DFT results

compound  symmetry  case  method  remark  result  measured
Nb2Mn3Au  P63/mmc  -  PBEsol  -  electronic density of states near the Fermi level (within about 0.4 eV) 1.010 states/eV per atom; modulus of rigidity (Hill average) 105.1 GPa; modulus of elasticity (Hill average) 276.3 GPa; elastic stiffness constant C11 400.7 GPa; elastic stiffness constant C12 162.9 GPa; elastic stiffness constant C13 177.5 GPa  -
monoclinic Re₃S₅TaTe₃  Pm  -  rev-vdW-DF2  -  electronic density of states near the Fermi level (within about 0.4 eV) 0.284 states/eV per atom  -
orthorhombic B₄CoCr₆Fe  Amm2  +0.8% biaxial strain in the (001) plane  r²SCAN  -  electronic density of states near the Fermi level (within about 0.4 eV) 0.717 states/eV per atom; E_strain 2.146 meV atom⁻¹; average in-plane stress (tensile positive) 4.945 GPa  -
hexagonal CNb  P6₃/mmc  -  HSE06  -  electronic density of states near the Fermi level (within about 0.4 eV) 0.317 states/eV per atom; modulus of rigidity (Hill average) 158.3 GPa; modulus of elasticity (Hill average) 409.2 GPa; relative energy (rocksalt phase = 0) 18.07 meV atom⁻¹; Poisson's ratio (Voigt–Reuss–Hill average) 0.293; polycrystalline longitudinal sound velocity 8.268 km/s  CNb (Fm-3m): Young's modulus = 580 GPa, Poisson's ratio = 0.22 (298 K); CNb (cubic, Fm-3m): shear modulus = 200 GPa (293 K)
orthorhombic CaIn₈Ir₂Sr  Pmm2  -  r²SCAN  -  electronic density of states near the Fermi level (within about 0.4 eV) 0.266 states/eV per atom  -
cubic Cu₆LuSe₈  Fm3̄m  -  r2SCAN-L  -  electronic density of states near the Fermi level (within about 0.4 eV) 0.337 states/eV per atom  -
cubic GeSe₂  Pa3̄  -  LDA  -  electronic density of states near the Fermi level (within about 0.4 eV) 0.335 states/eV per atom  -
monoclinic C₆Ge₅Si₃  Cm  +2% biaxial strain in the (001) plane, other dimensions held  GFN1-xTB (tight binding)  -  electronic density of states near the Fermi level (within about 0.4 eV) 0.084 states/eV per atom  -
hexagonal AsIn₂Sb  P6̄m2  at 2 GPa  r²SCAN  -  electronic density of states near the Fermi level (within about 0.4 eV) 0.400 states/eV per atom  -
rhombohedral C₃SiZr₈  R3̄m  at 8 GPa  AM05  -  electronic density of states near the Fermi level (within about 0.4 eV) 0.562 states/eV per atom  -
LaCuSb2O7Cl  P4/mmm  at 12 GPa  WC  doubtful: the average over energy may be far from the value at the Fermi level itself, and can even change the other way  electronic density of states near the Fermi level (within about 0.4 eV) 0.256 states/eV per atom  -
NbMo3Se7Te  P3m1  -  r²SCAN  -  electronic density of states near the Fermi level (within about 0.4 eV) 0.248 states/eV per atom  -
monoclinic Au₂Ca₅  C2/c  -1.2% uniaxial strain along [010]  r²SCAN  -  electronic density of states near the Fermi level (within about 0.4 eV) 0.782 states/eV per atom; E_strain 0.488 meV atom⁻¹; applied uniaxial stress (σ > 0 for tension) -0.344 GPa  -
orthorhombic LaO₄Y₂  Cmcm  +0.75% biaxial strain in the (001) plane  PBEsol  doubtful: the average over energy may be far from the value at the Fermi level itself, and can even change the other way  electronic density of states near the Fermi level (within about 0.4 eV) 0.256 states/eV per atom  -
rhombohedral BGa₆P₆Sb  R3m  -  SOGGA11  -  electronic density of states near the Fermi level (within about 0.4 eV) 0.090 states/eV per atom  -
orthorhombic LaPdZn  Pnma  -1% uniaxial strain along [001]  PBEsol  -  electronic density of states near the Fermi level (within about 0.4 eV) 0.659 states/eV per atom; E_strain 0.383 meV atom⁻¹; applied uniaxial stress (σ > 0 for tension) -0.373 GPa  -
cubic As₃Ga₂PSb₂  F4̄3m  -  AM05  -  electronic density of states near the Fermi level (within about 0.4 eV) 0.528 states/eV per atom  -
Ni6CuAgIn4  I4/mmm  -  HSEsol  -  electronic density of states near the Fermi level (within about 0.4 eV) 0.337 states/eV per atom  -
Zr3NiLiCuAl3  P-62c  -  HSE06  -  electronic density of states near the Fermi level (within about 0.4 eV) 0.376 states/eV per atom  -
SrPt4O8  R-3m  -  PBEsol  doubtful: the cells may be in different spin or electronic states, so their differences needn't come from the stated change  electronic density of states near the Fermi level (within about 0.4 eV) 0.706 states/eV per atom  -
rhombohedral Au₉Bi₂In₃Sb  R3  at 4 GPa  PBEsol  -  electronic density of states near the Fermi level (within about 0.4 eV) 0.339 states/eV per atom  -
monoclinic CrInTe₄  P2/m  -4.5% uniaxial strain along [010]  HSE06  doubtful: it relaxed to a cell whose proportions differ from the given one's by over 8%  electronic density of states near the Fermi level (within about 0.4 eV) 0.186 states/eV per atom; maximum local spin moment 3.322 Bohr magnetons; E_strain 15.09 meV atom⁻¹; applied uniaxial stress (σ > 0 for tension) -3.116 GPa  -
orthorhombic Se₈TaW₃  Pmm2  -0.8% biaxial strain in the (010) plane  optB88-vdW  doubtful: the average over energy may be far from the value at the Fermi level itself, and can even change the other way  electronic density of states near the Fermi level (within about 0.4 eV) 0.284 states/eV per atom  -
Pb2AlGaSn2H2  P3m1  -  PBEsol  -  electronic density of states near the Fermi level (within about 0.4 eV) 0.221 states/eV per atom  -